| Crystal | System | Method | Remark | log10 of the reaction probability per incident gas molecule at 300 °C |
|---|---|---|---|---|
| reaction Ru(hfac)2(CO)2* → Ru(hfac)2(CO)* + CO* on Ru(0001) precovered with 15.7 Zn per nm² | 1.59 nm² cell, hfac: hexafluoroacetylacetonate | harmonic transition-state theory on RPBE//rev-vdW-DF2 | may be too fast, as any rise to the separated fragments isn't counted | -33.0 |
| reaction Mo((CH₃)₃CN)2Cl₂* → Mo((CH₃)₃CN)Cl₂* + (CH₃)₃CN* on Mo(110) precovered with 14.3 Zn per nm² | 1.75 nm² surface supercell | harmonic transition-state theory on rev-vdW-DF2 | this method missed its lab check on clean surfaces' barriers; the barrier may be far too high, as the top wasn't joined to the reactant; no saddle, as the path falls straight to the products; may be too fast, as any rise to the separated fragments isn't counted | -5.1 |